PET-OMat-S (machine-learned potential) predicts that a (001)-oriented surface of indium (In) in Im-3m (17.1-Å-thick slab) has a surface energy γ of 0.4 J m⁻². Experiment gives In (phase not stated) a mean surface energy of 0.674 J/m² (high temperature, printed temperature unit doubtful).
vdW-DF-C09 gives Y2ScAlO6 in R-3 an electron effective mass m* of 0.82 m_e.